Relaxed structures from a DFT study of interstitial H in amorphous In-Ga-Sn oxide (In:Ga:Sn = 4:1:1)

They can include metastable forms and reference structures, such as a clean host or a free molecule. Learned potentials proposed many of the starting structures, and made any amorphous part.

A periodic cell (Ga10HIn40O95Sn10, charge +1), relaxed in r2SCAN:
156
Lattice="12.5734 0 0 0 12.5734 0 0 0 12.5734" pbc="T T T"
Sn 8.49 9.164 0.182
Ga 5.112 1.446 0.302
Sn 12.171 9.952 0.258
In 11.19 0.441 0.443
O 0.662 1.222 0.386
O 6.718 2.306 0.376
O 3.805 4.465 0.376
In 4.47 6.498 0.417
O 2.513 7.485 0.42
O 4.873 9.185 0.41
O 1.57 10.451 0.384
In 0.102 3.339 0.568
O 9.256 7.195 0.699
Ga 5.591 10.927 0.892
O 8.746 4.42 0.954
O 11.51 5.423 0.963
O 12.143 8.092 1.02
O 10.733 2.442 1.069
O 6.401 6.217 1.109
In 0.941 6.325 1.114
In 2.167 12.411 1.088
O 3.68 1.596 1.439
In 2.958 9.315 1.575
O 11.558 11.348 1.584
O 3.824 11.303 1.749
O 1.327 4.284 1.892
O 8.782 9.844 1.946
In 7.231 3.25 2.098
Sn 9.82 5.749 2.174
O 4.112 6.248 2.448
In 3.575 3.871 2.466
O 6.215 11.372 2.616
O 1.215 9.571 3.018
O 9.288 0.271 3.176
In 4.303 0.407 3.211
In 10.412 2.275 3.223
O 5.702 4.213 3.162
Sn 6.182 6.281 3.176
O 1.06 6.81 3.231
O 10.268 7.286 3.342
O 6.799 8.223 3.284
O 11.904 0.92 3.376
O 6.254 1.466 3.4
O 8.141 5.668 3.417
O 2.141 12.414 3.386
O 10.889 4.484 3.471
In 12.119 8.366 3.462
O 3.756 8.826 3.53
O 8.54 2.912 3.58
Sn 8.77 8.807 3.587
In 10.935 11.613 3.634
In 0.422 4.83 3.899
Sn 7.473 12.494 3.931
O 10.59 9.685 4.014
O 3.761 2.392 4.072
Sn 3.123 6.899 4.074
O 2.614 4.888 4.184
In 5.608 9.829 4.194
Ga 1.822 10.718 4.284
O 7.782 10.569 4.572
In 0.84 0.863 4.796
O 0.699 2.952 4.935
O 5.032 6.566 4.882
O 5.023 11.901 4.877
In 9.016 4.39 4.972
O 0.19 11.346 5.028
In 5.679 2.849 5.072
O 8.655 8.238 5.502
O 10.435 2.845 5.625
O 11.997 7.886 5.582
In 2.602 3.342 5.679
O 7.925 0.782 5.755
O 2.757 10.736 5.844
O 7.202 4.002 5.914
O 0.316 5.31 5.995
O 2.605 7.265 5.997
O 10.236 11.528 6.095
O 2.503 1.069 6.215
O 5.81 9.169 6.205
Ga 4.051 12.531 6.333
In 9.941 0.994 6.385
Sn 10.221 7.404 6.383
O 4.331 3.946 6.503
In 8.597 10.257 6.506
O 9.608 5.54 6.603
O 12.231 0.919 6.8
O 5.313 1.393 6.793
In 12.068 3.519 6.758
In 4.702 7.443 6.773
Sn 0.805 7.034 6.892
In 12.15 11.3 7.031
Ga 2.437 10.061 7.535
O 7.165 11.279 7.625
In 7.155 4.916 7.7
O 0.876 8.912 7.727
In 7.165 0.88 7.801
O 9.625 8.805 7.788
O 1.285 3.312 7.927
O 11.592 6.848 8.001
O 3.814 8.939 8.002
Sn 5.532 10.153 7.982
O 4.181 11.654 7.95
In 1.42 1.12 8.094
O 5.403 6 8.098
O 9.273 1.223 8.323
In 4.461 2.906 8.253
O 1.435 11.445 8.417
H 2.475 5.718 8.625
O 6.552 3.084 8.68
O 11.256 3.917 8.745
O 1.641 6.199 8.777
O 11.345 10.725 8.811
O 8.182 6.218 8.892
O 6.236 8.572 9.043
O 3.225 1.492 9.101
In 11.663 8.716 9.063
In 10.118 5.633 9.162
In 8.262 8.344 9.455
O 0.053 1.295 9.736
O 3.77 4.409 9.736
In 10.523 1.998 9.828
In 0.578 4.276 9.826
O 6.674 0.619 9.949
Ga 5.132 5.682 9.871
O 8.442 10.483 10.007
O 5.437 10.839 10.055
In 4.372 0.122 10.172
O 10.247 7.651 10.18
O 2.946 9.35 10.511
In 1.441 10.777 10.536
In 10.297 11.269 10.467
Ga 7.077 11.516 10.723
In 6.883 2.729 10.779
O 8.914 2.95 10.832
In 1.972 7.543 10.8
O 4.254 6.936 10.91
O 0.245 8.885 10.872
In 5.029 8.943 10.867
O 6.399 4.901 10.965
Ga 1.206 1.32 11.134
O 4.716 2.2 11.196
O 9.997 0.524 11.331
O 1.717 3.138 11.302
O 11.63 3.357 11.341
O 9.766 5.39 11.268
O 2.468 12.546 11.286
Ga 3.52 3.591 11.38
O 0.577 5.995 11.354
O 7.423 8.025 11.458
O 12.231 11.517 11.477
In 11.062 6.97 11.997
O 10.279 9.707 12.011
In 7.804 5.988 12.103
Ga 9.915 3.704 12.182
O 5.249 12.33 12.227
O 7.228 10.734 12.417

A periodic cell (Ga10HIn40O95Sn10, charge +1), relaxed in HSE06:
156
Lattice="12.5734 0 0 0 12.5734 0 0 0 12.5734" pbc="T T T"
Sn 8.497 9.171 0.17
Ga 5.118 1.45 0.305
Sn 12.177 9.959 0.254
In 11.212 0.447 0.398
O 0.677 1.223 0.376
O 6.71 2.329 0.383
O 3.814 4.45 0.378
In 4.455 6.482 0.424
O 2.509 7.478 0.44
O 4.854 9.213 0.393
O 1.565 10.458 0.408
In 0.106 3.337 0.565
O 9.259 7.192 0.71
Ga 5.593 10.932 0.894
O 8.758 4.421 0.965
O 11.499 5.435 0.96
O 12.144 8.102 0.997
O 10.752 2.428 1.063
O 6.387 6.245 1.114
In 0.922 6.334 1.123
In 2.175 12.414 1.09
O 3.692 1.58 1.445
In 2.958 9.325 1.583
O 11.551 11.37 1.556
O 3.818 11.312 1.759
O 1.312 4.295 1.88
O 8.734 9.823 1.941
In 7.244 3.246 2.103
Sn 9.826 5.752 2.18
In 3.598 3.889 2.469
O 4.113 6.215 2.451
O 6.211 11.361 2.624
O 1.218 9.562 3.045
O 9.28 0.268 3.185
In 4.3 0.405 3.216
In 10.411 2.279 3.2
O 5.726 4.214 3.155
Sn 6.19 6.278 3.178
O 1.053 6.803 3.234
O 10.271 7.298 3.327
O 6.813 8.204 3.324
O 11.886 0.931 3.415
O 6.262 1.45 3.422
O 8.148 5.664 3.414
O 2.124 12.43 3.392
O 10.9 4.478 3.455
In 12.123 8.365 3.486
O 3.779 8.788 3.5
O 8.555 2.916 3.575
Sn 8.781 8.807 3.581
In 10.936 11.626 3.603
In 0.425 4.823 3.901
Sn 7.476 12.481 3.931
O 10.597 9.703 3.964
O 3.793 2.404 4.058
Sn 3.125 6.889 4.064
O 2.609 4.882 4.171
In 5.614 9.819 4.196
Ga 1.791 10.743 4.29
O 7.776 10.571 4.578
In 0.824 0.869 4.817
O 5.024 6.558 4.873
O 4.991 11.891 4.869
O 0.715 2.957 4.953
In 9.017 4.386 4.97
O 0.169 11.364 5.04
In 5.701 2.831 5.082
O 8.697 8.276 5.495
O 10.444 2.854 5.644
In 2.629 3.322 5.642
O 11.983 7.889 5.593
O 7.923 0.762 5.758
O 2.729 10.723 5.84
O 7.207 4 5.92
O 0.302 5.318 5.987
O 2.596 7.239 5.983
O 10.228 11.544 6.123
O 2.507 1.073 6.218
O 5.786 9.158 6.204
Ga 4.054 12.531 6.336
In 9.929 1.008 6.376
Sn 10.217 7.41 6.401
O 4.33 3.911 6.504
In 8.607 10.264 6.503
O 9.625 5.553 6.558
O 12.241 0.92 6.812
O 5.333 1.383 6.8
In 12.069 3.542 6.768
In 4.681 7.437 6.759
Sn 0.798 7.029 6.888
In 12.136 11.332 7.044
Ga 2.428 10.051 7.526
O 7.163 11.25 7.625
In 7.138 4.915 7.7
O 0.885 8.883 7.735
In 7.171 0.844 7.802
O 9.605 8.798 7.795
O 4.188 11.635 7.932
O 1.25 3.313 7.959
O 11.582 6.853 7.997
O 3.811 8.934 7.99
Sn 5.525 10.139 7.977
In 1.422 1.136 8.097
O 5.41 6.022 8.101
O 9.268 1.244 8.309
In 4.474 2.896 8.256
O 1.43 11.438 8.412
H 2.449 5.71 8.621
O 6.543 3.104 8.695
O 11.24 3.935 8.757
O 1.616 6.184 8.772
O 8.203 6.228 8.836
O 11.346 10.7 8.807
O 3.243 1.48 9.085
O 6.231 8.597 9.08
In 11.678 8.703 9.065
In 10.116 5.647 9.175
In 8.259 8.343 9.455
O 0.056 1.299 9.739
O 3.796 4.403 9.738
In 10.515 2.003 9.819
In 0.562 4.275 9.833
O 6.675 0.615 9.943
Ga 5.137 5.692 9.875
O 8.447 10.482 10.017
O 5.418 10.85 10.055
In 4.38 0.131 10.184
O 10.266 7.648 10.185
O 2.921 9.335 10.508
In 1.439 10.779 10.521
In 10.305 11.248 10.46
Ga 7.069 11.503 10.715
In 6.887 2.742 10.779
In 1.952 7.545 10.829
O 8.917 2.926 10.856
O 4.26 6.937 10.928
O 0.249 8.898 10.867
In 4.987 8.96 10.864
O 6.422 4.92 10.959
Ga 1.218 1.323 11.127
O 4.722 2.2 11.2
O 10.032 0.51 11.295
O 1.724 3.139 11.287
O 9.746 5.393 11.268
O 2.467 12.54 11.271
O 11.633 3.367 11.35
Ga 3.524 3.589 11.375
O 0.578 6 11.358
O 7.473 8.017 11.457
O 12.242 11.504 11.467
In 11.044 6.968 12.009
O 10.283 9.719 12.022
In 7.801 5.997 12.13
Ga 9.917 3.715 12.181
O 5.257 12.338 12.236
O 7.222 10.724 12.407

A periodic cell (Ga10HIn40O95Sn10, charge +1), relaxed in r2SCAN:
156
Lattice="12.5734 0 0 0 12.5734 0 0 0 12.5734" pbc="T T T"
Sn 8.534 9.177 0.209
Ga 5.162 1.443 0.296
Sn 12.199 9.981 0.272
In 11.229 0.483 0.435
O 0.7 1.282 0.378
O 6.767 2.303 0.371
O 3.813 4.453 0.365
In 4.469 6.487 0.386
O 2.575 7.525 0.418
O 4.915 9.2 0.409
O 1.601 10.474 0.392
In 0.091 3.408 0.552
O 9.28 7.199 0.706
Ga 5.63 10.924 0.892
O 8.751 4.402 0.967
O 11.559 5.436 1.031
In 2.194 12.434 1.048
O 6.412 6.206 1.051
In 1.016 6.35 1.106
O 12.179 8.127 1.054
O 10.727 2.433 1.151
O 3.716 1.595 1.416
In 2.991 9.32 1.579
O 11.598 11.392 1.596
O 3.851 11.315 1.736
O 1.354 4.282 1.895
O 8.836 9.849 1.976
In 7.249 3.249 2.105
Sn 9.838 5.757 2.154
O 4.142 6.245 2.44
In 3.567 3.841 2.454
O 6.244 11.335 2.624
O 1.256 9.546 3.038
O 5.702 4.194 3.15
Sn 6.19 6.291 3.101
O 9.261 0.268 3.192
In 4.293 0.375 3.193
O 1.095 6.798 3.236
In 10.361 2.261 3.255
O 10.282 7.276 3.349
O 6.832 8.216 3.267
O 6.252 1.441 3.383
O 8.141 5.673 3.381
O 2.143 12.4 3.366
O 11.852 0.916 3.473
O 10.858 4.491 3.508
In 12.15 8.346 3.496
O 3.812 8.784 3.533
Sn 8.805 8.791 3.603
In 10.923 11.603 3.633
O 8.486 2.922 3.678
In 0.43 4.835 3.9
O 3.722 2.353 4.049
O 10.623 9.674 4.048
Sn 7.46 12.468 3.958
Sn 3.156 6.87 4.084
O 2.639 4.874 4.186
In 5.636 9.802 4.201
Ga 1.835 10.714 4.292
O 7.804 10.552 4.599
In 0.866 0.856 4.785
O 0.696 2.945 4.898
In 9.055 4.462 4.935
O 5.121 6.476 4.899
O 5.078 11.902 4.866
In 5.626 2.734 5.031
O 0.22 11.338 5.046
H 6.326 5.065 5.537
O 8.675 8.22 5.518
O 11.999 7.798 5.593
O 10.388 2.901 5.703
In 2.583 3.353 5.707
O 7.941 0.832 5.76
O 6.966 4.359 5.803
O 2.813 10.726 5.832
O 0.341 5.28 6.021
O 2.639 7.242 6
O 10.258 11.535 6.102
O 2.537 1.032 6.191
O 5.811 9.131 6.207
Ga 4.076 12.493 6.322
In 9.978 0.996 6.392
O 4.38 3.904 6.432
Sn 10.218 7.381 6.432
In 8.639 10.245 6.523
O 9.389 5.551 6.658
O 12.258 0.947 6.795
O 5.359 1.373 6.777
In 12.114 3.459 6.757
In 4.7 7.408 6.792
Sn 0.846 6.995 6.965
In 12.18 11.292 7.04
Ga 2.461 10.049 7.526
O 7.184 11.266 7.605
O 0.856 8.955 7.66
In 7.217 0.85 7.813
O 1.443 3.275 7.776
In 7.349 4.966 7.823
O 9.629 8.81 7.813
O 4.219 11.634 7.943
O 11.529 6.845 7.982
O 3.831 8.921 8.013
Sn 5.562 10.126 7.985
In 1.493 1.086 8.081
O 5.52 5.974 8.073
In 4.532 2.925 8.211
O 9.33 1.237 8.335
O 1.474 11.442 8.411
O 6.66 3.097 8.593
O 11.469 3.962 8.783
O 1.551 6.356 8.833
O 11.361 10.73 8.816
O 3.31 1.495 9.056
O 8.316 6.224 9.076
O 6.28 8.562 9.058
In 11.71 8.721 9.073
In 10.271 5.622 9.299
In 8.319 8.371 9.5
In 0.963 4.456 9.581
O 0.099 1.263 9.686
O 3.798 4.371 9.715
In 10.606 2.031 9.83
Ga 5.119 5.682 9.83
O 6.702 0.63 9.939
O 8.474 10.516 10.005
O 5.476 10.842 10.054
In 4.399 0.119 10.165
O 10.334 7.668 10.241
O 2.974 9.374 10.51
In 10.33 11.303 10.475
In 1.472 10.803 10.551
In 1.982 7.542 10.69
Ga 7.104 11.526 10.742
In 6.91 2.734 10.751
O 8.926 3.003 10.766
O 6.415 4.898 10.915
O 4.276 6.938 10.881
O 0.284 8.932 10.874
In 5.042 8.949 10.87
Ga 1.198 1.38 11.117
O 4.762 2.197 11.19
O 1.728 3.198 11.196
O 2.483 0.027 11.272
O 10.018 0.559 11.331
O 11.571 3.241 11.407
Ga 3.549 3.571 11.37
O 9.842 5.383 11.357
O 0.63 6.03 11.464
O 7.469 8.049 11.478
O 12.261 11.554 11.493
In 11.141 6.978 12.049
O 10.306 9.754 12.033
In 7.84 5.993 12.05
Ga 9.898 3.646 12.202
O 5.293 12.327 12.218
O 7.28 10.752 12.436

A periodic cell (Ga10HIn40O95Sn10, charge +1), relaxed in HSE06:
156
Lattice="12.5734 0 0 0 12.5734 0 0 0 12.5734" pbc="T T T"
Sn 8.544 9.188 0.198
Ga 5.166 1.452 0.299
Sn 12.207 9.992 0.269
In 11.261 0.493 0.387
O 0.723 1.298 0.359
O 6.757 2.328 0.379
O 3.817 4.443 0.364
In 4.452 6.475 0.398
O 4.899 9.232 0.392
O 1.598 10.486 0.413
O 2.583 7.53 0.454
In 0.08 3.421 0.559
O 9.287 7.197 0.721
Ga 5.634 10.931 0.893
O 8.762 4.401 0.977
O 11.544 5.441 1.042
In 2.207 12.441 1.04
O 10.748 2.416 1.148
O 6.395 6.232 1.06
In 1 6.375 1.121
O 12.173 8.149 1.051
O 3.723 1.582 1.419
In 2.992 9.332 1.592
O 11.594 11.419 1.567
O 3.845 11.325 1.745
O 1.342 4.297 1.886
O 8.791 9.828 1.973
In 7.254 3.256 2.109
Sn 9.84 5.762 2.163
In 3.574 3.861 2.46
O 4.139 6.211 2.451
O 6.241 11.321 2.631
O 5.715 4.194 3.145
Sn 6.19 6.288 3.106
O 1.259 9.536 3.066
O 9.245 0.261 3.19
In 4.279 0.376 3.2
In 10.351 2.252 3.226
O 1.084 6.792 3.247
O 10.277 7.283 3.348
O 6.842 8.196 3.307
O 6.249 1.424 3.407
O 8.139 5.661 3.374
O 2.125 12.41 3.371
O 11.821 0.919 3.524
O 10.859 4.485 3.504
In 12.149 8.346 3.52
O 3.829 8.751 3.515
Sn 8.811 8.791 3.601
In 10.915 11.612 3.596
O 8.496 2.919 3.666
In 0.43 4.83 3.903
O 3.734 2.365 4.037
O 10.627 9.692 4.001
Sn 7.457 12.455 3.955
Sn 3.156 6.86 4.084
O 2.628 4.87 4.186
In 5.641 9.791 4.205
Ga 1.81 10.731 4.301
O 7.795 10.555 4.604
In 0.854 0.856 4.796
O 0.705 2.944 4.898
In 9.064 4.454 4.922
O 5.109 6.472 4.895
O 5.046 11.891 4.856
In 5.627 2.718 5.035
O 0.204 11.352 5.062
H 6.335 5.042 5.532
O 8.71 8.26 5.515
O 11.98 7.796 5.609
O 10.387 2.903 5.718
In 2.592 3.336 5.689
O 7.94 0.801 5.761
O 6.968 4.34 5.805
O 2.79 10.704 5.831
O 0.321 5.279 6.02
O 2.629 7.211 5.999
O 10.247 11.545 6.128
O 2.541 1.024 6.186
O 5.793 9.124 6.211
Ga 4.081 12.488 6.324
In 9.964 1.003 6.381
O 4.376 3.869 6.431
Sn 10.207 7.384 6.449
In 8.643 10.251 6.521
O 9.375 5.57 6.609
In 12.113 3.455 6.746
O 12.265 0.951 6.804
O 5.379 1.364 6.779
In 4.687 7.405 6.782
Sn 0.833 6.98 6.968
In 12.16 11.328 7.049
Ga 2.448 10.029 7.516
O 7.184 11.241 7.614
O 1.439 3.259 7.749
O 0.869 8.911 7.683
In 7.224 0.821 7.811
In 7.348 4.976 7.813
O 9.61 8.805 7.821
O 4.23 11.62 7.929
O 11.517 6.846 7.983
O 3.832 8.917 8.004
Sn 5.556 10.115 7.985
In 1.508 1.08 8.074
O 5.538 6.004 8.076
In 4.558 2.917 8.21
O 9.329 1.259 8.32
O 1.468 11.431 8.403
O 6.662 3.12 8.602
O 11.472 3.972 8.782
O 11.363 10.711 8.811
O 1.514 6.326 8.852
O 3.331 1.487 9.038
O 8.35 6.233 9.023
O 6.274 8.589 9.099
In 11.718 8.713 9.074
In 10.284 5.635 9.317
In 0.967 4.414 9.528
In 8.318 8.367 9.503
O 0.119 1.292 9.676
O 3.847 4.369 9.707
In 10.605 2.035 9.824
Ga 5.142 5.698 9.835
O 6.704 0.628 9.933
O 8.48 10.513 10.017
O 5.454 10.854 10.058
In 4.412 0.133 10.173
O 10.356 7.667 10.252
O 2.943 9.351 10.503
In 1.471 10.803 10.538
In 10.339 11.281 10.47
In 6.915 2.748 10.748
In 1.95 7.537 10.709
Ga 7.096 11.513 10.733
O 8.93 2.975 10.787
O 6.449 4.918 10.912
O 4.284 6.934 10.899
O 0.284 8.955 10.869
In 4.992 8.964 10.867
Ga 1.218 1.395 11.104
O 1.744 3.215 11.149
O 4.77 2.203 11.193
O 2.484 0.024 11.253
O 10.06 0.547 11.294
O 11.569 3.244 11.418
Ga 3.562 3.584 11.356
O 9.825 5.387 11.356
O 0.613 6.081 11.521
O 7.523 8.039 11.481
O 12.274 11.548 11.483
O 10.312 9.771 12.045
In 7.84 6.005 12.085
In 11.133 6.977 12.066
Ga 9.896 3.658 12.199
O 5.302 12.339 12.227
O 7.278 10.746 12.428

A periodic cell (Ga10HIn40O95Sn10, charge -1), relaxed in r2SCAN:
156
Lattice="12.5734 0 0 0 12.5734 0 0 0 12.5734" pbc="T T T"
Sn 8.516 9.17 0.155
Sn 12.2 9.965 0.239
Ga 5.128 1.452 0.298
O 0.678 1.268 0.376
O 6.72 2.331 0.372
O 3.815 4.457 0.402
In 4.489 6.495 0.419
O 2.574 7.533 0.42
O 4.931 9.221 0.393
O 1.596 10.488 0.378
In 11.201 0.476 0.452
In 0.067 3.397 0.542
O 9.264 7.187 0.73
Ga 5.642 10.949 0.869
O 8.734 4.404 0.986
O 11.535 5.426 0.996
O 12.174 8.11 1.016
O 6.415 6.224 1.138
In 1.007 6.343 1.064
In 2.181 12.449 1.072
O 10.724 2.428 1.154
O 3.703 1.616 1.439
In 3.003 9.346 1.544
O 11.589 11.363 1.565
O 3.858 11.342 1.722
O 1.352 4.288 1.865
O 8.741 9.834 1.933
In 7.242 3.211 2.128
Sn 9.839 5.703 2.219
O 4.133 6.236 2.45
In 3.585 3.872 2.493
O 6.256 11.359 2.602
O 1.277 9.557 3.002
O 9.327 0.252 3.157
In 4.321 0.411 3.208
O 5.731 4.202 3.208
Sn 6.202 6.271 3.209
O 1.105 6.814 3.192
In 10.472 2.285 3.302
O 10.304 7.266 3.335
O 6.843 8.195 3.313
O 11.95 0.905 3.388
O 6.288 1.44 3.396
O 2.168 12.429 3.374
O 10.949 4.467 3.48
O 8.156 5.628 3.463
In 12.17 8.353 3.46
O 3.814 8.847 3.493
O 8.579 2.906 3.58
Sn 8.819 8.788 3.57
In 10.987 11.611 3.622
In 0.463 4.842 3.866
O 10.636 9.675 3.922
Sn 7.524 12.463 3.923
O 3.759 2.389 4.086
Sn 3.131 6.929 4.057
O 2.643 4.9 4.182
In 5.653 9.818 4.187
Ga 1.865 10.726 4.257
O 7.815 10.528 4.563
In 0.862 0.872 4.822
O 0.667 2.978 4.93
O 5.01 6.581 4.873
O 5.06 11.9 4.865
O 0.228 11.307 4.979
In 5.661 2.805 5.089
In 8.905 4.323 5.067
O 8.762 8.242 5.493
O 10.46 2.764 5.615
O 12.054 7.886 5.577
In 2.545 3.421 5.745
O 8.038 0.633 5.761
O 2.788 10.789 5.832
O 0.536 5.366 5.995
O 2.636 7.384 5.961
O 7.339 3.461 6.128
H 7.358 6.124 6.127
O 10.307 11.435 6.098
O 2.528 1.082 6.205
O 5.83 9.165 6.203
Ga 4.057 12.52 6.315
In 10.055 0.909 6.428
O 10.067 5.377 6.44
Sn 10.286 7.353 6.384
O 4.361 3.942 6.48
In 8.626 10.245 6.516
In 11.953 3.774 6.699
O 12.279 0.771 6.779
O 5.315 1.361 6.812
In 4.708 7.439 6.782
Sn 0.891 7.106 6.96
In 12.242 11.145 7.002
In 7.058 5.025 7.531
O 0.854 9.076 7.638
Ga 2.521 10.143 7.555
O 7.195 11.296 7.627
In 7.217 0.972 7.741
O 1.346 3.318 7.758
O 9.639 8.772 7.798
O 4.177 11.624 7.932
O 11.603 6.892 7.994
O 3.843 8.955 8.013
Sn 5.578 10.157 7.975
In 1.401 1.129 8.062
O 5.302 6.005 8.149
In 4.448 2.922 8.246
O 9.325 1.264 8.329
O 1.491 11.486 8.451
O 6.478 3.197 8.716
O 11.462 3.994 8.798
O 8.294 6.167 8.825
O 1.607 6.432 8.815
O 11.365 10.725 8.812
O 6.271 8.573 9.044
O 3.22 1.499 9.079
In 11.67 8.718 9.09
In 10.196 5.596 9.242
In 8.295 8.273 9.433
In 1.01 4.512 9.557
O 0.055 1.265 9.705
In 10.58 2.043 9.845
O 3.666 4.393 9.785
O 6.684 0.644 9.903
Ga 5.053 5.654 9.891
O 8.479 10.464 9.987
O 5.465 10.856 10.038
In 4.386 0.139 10.155
O 10.296 7.621 10.226
O 2.978 9.398 10.52
In 1.466 10.821 10.539
In 10.321 11.294 10.457
In 1.997 7.561 10.691
Ga 7.122 11.53 10.663
In 6.856 2.779 10.756
O 8.881 2.949 10.812
O 4.258 6.958 10.928
O 0.285 8.936 10.862
In 5.048 8.954 10.852
O 6.339 4.935 11.02
Ga 1.183 1.372 11.114
O 4.701 2.202 11.202
O 1.667 3.198 11.237
O 2.478 0.036 11.29
O 10.001 0.535 11.335
O 9.754 5.367 11.323
O 11.519 3.254 11.408
Ga 3.486 3.567 11.429
O 0.64 6.024 11.428
O 7.456 8.014 11.448
O 12.248 11.548 11.477
In 11.079 6.937 12.047
O 10.304 9.726 12.006
In 7.808 5.985 12.132
Ga 9.859 3.647 12.211
O 5.275 12.347 12.209
O 7.271 10.762 12.375

A periodic cell (Ga10HIn40O95Sn10, charge -1), relaxed in HSE06:
156
Lattice="12.5734 0 0 0 12.5734 0 0 0 12.5734" pbc="T T T"
Sn 8.527 9.181 0.15
Sn 12.208 9.976 0.236
Ga 5.135 1.46 0.3
In 11.229 0.49 0.418
O 0.698 1.282 0.362
O 6.714 2.353 0.378
O 3.818 4.439 0.399
In 4.471 6.473 0.425
O 2.583 7.533 0.448
O 4.912 9.255 0.374
O 1.594 10.499 0.4
In 0.057 3.41 0.545
O 9.273 7.184 0.743
Ga 5.645 10.955 0.875
O 8.743 4.405 0.996
O 11.524 5.434 0.998
O 12.175 8.128 1.007
O 6.398 6.259 1.142
In 0.995 6.362 1.072
In 2.194 12.455 1.067
O 10.746 2.416 1.158
O 3.714 1.602 1.443
O 11.584 11.386 1.54
In 3.004 9.354 1.554
O 3.853 11.351 1.735
O 1.34 4.304 1.85
O 8.707 9.809 1.934
In 7.253 3.199 2.135
Sn 9.846 5.705 2.225
In 3.601 3.887 2.499
O 4.13 6.195 2.454
O 6.256 11.339 2.613
O 1.283 9.546 3.029
O 9.31 0.246 3.179
In 4.31 0.413 3.216
O 5.751 4.199 3.193
Sn 6.207 6.264 3.207
O 1.1 6.811 3.198
In 10.473 2.293 3.295
O 10.307 7.274 3.324
O 6.857 8.176 3.348
O 11.926 0.907 3.422
O 6.293 1.422 3.415
O 2.148 12.443 3.374
O 10.965 4.464 3.464
O 8.162 5.628 3.456
In 12.171 8.353 3.483
O 3.837 8.803 3.467
O 8.594 2.915 3.574
Sn 8.827 8.78 3.568
In 10.978 11.618 3.592
In 0.467 4.838 3.864
O 10.639 9.688 3.883
Sn 7.518 12.448 3.934
Sn 3.133 6.914 4.048
O 3.779 2.399 4.076
O 2.633 4.891 4.179
In 5.658 9.803 4.186
Ga 1.832 10.751 4.26
O 7.807 10.525 4.574
In 0.844 0.874 4.835
O 0.676 2.978 4.927
O 5.005 6.566 4.863
O 5.034 11.892 4.855
O 0.203 11.32 4.989
In 5.666 2.792 5.097
In 8.895 4.328 5.064
O 8.797 8.266 5.488
O 10.461 2.768 5.626
O 12.036 7.885 5.588
In 2.55 3.4 5.73
O 8.033 0.621 5.772
O 2.764 10.776 5.822
O 0.513 5.372 5.99
O 2.627 7.349 5.952
O 7.319 3.499 6.107
H 7.379 6.139 6.127
O 10.297 11.446 6.13
O 2.528 1.074 6.2
O 5.8 9.152 6.201
Ga 4.059 12.514 6.315
In 10.046 0.918 6.425
O 10.069 5.387 6.405
Sn 10.278 7.351 6.401
O 4.348 3.905 6.481
In 8.638 10.241 6.514
In 11.944 3.787 6.694
O 12.282 0.77 6.788
O 5.338 1.344 6.822
In 4.687 7.428 6.765
Sn 0.879 7.101 6.955
In 12.229 11.167 7.012
In 7.065 5.047 7.528
Ga 2.517 10.135 7.542
O 0.86 9.053 7.642
O 7.19 11.253 7.628
In 7.222 0.902 7.748
O 1.331 3.308 7.74
O 9.618 8.761 7.804
O 4.175 11.593 7.907
O 11.594 6.897 7.991
O 3.836 8.942 8.002
Sn 5.565 10.134 7.973
In 1.41 1.129 8.058
O 5.32 6.034 8.149
In 4.477 2.911 8.246
O 9.326 1.273 8.322
O 1.484 11.477 8.443
O 6.477 3.238 8.729
O 11.461 4.018 8.797
O 8.323 6.182 8.803
O 1.572 6.415 8.825
O 11.364 10.702 8.813
O 3.244 1.486 9.057
O 6.267 8.6 9.09
In 11.684 8.708 9.092
In 10.205 5.614 9.264
In 8.294 8.274 9.44
In 1.005 4.49 9.519
O 0.067 1.287 9.698
In 10.576 2.041 9.847
O 3.703 4.391 9.775
O 6.682 0.638 9.895
Ga 5.069 5.665 9.89
O 8.483 10.471 9.998
O 5.439 10.869 10.038
In 4.394 0.153 10.17
O 10.322 7.62 10.237
O 2.948 9.378 10.511
In 1.464 10.821 10.526
In 10.329 11.277 10.456
In 1.973 7.553 10.701
Ga 7.107 11.516 10.662
In 6.86 2.802 10.752
O 8.882 2.926 10.832
O 4.26 6.956 10.941
O 0.288 8.951 10.857
In 4.999 8.97 10.851
O 6.36 4.957 11.024
Ga 1.194 1.383 11.104
O 4.707 2.204 11.204
O 1.677 3.211 11.192
O 2.476 0.034 11.274
O 10.041 0.524 11.311
O 9.741 5.372 11.326
O 11.513 3.252 11.417
Ga 3.493 3.574 11.413
O 0.632 6.056 11.463
O 7.513 8.01 11.452
O 12.263 11.54 11.468
O 10.309 9.741 12.019
In 11.072 6.937 12.063
Ga 9.856 3.658 12.21
In 7.809 5.999 12.161
O 5.287 12.357 12.219
O 7.271 10.756 12.373
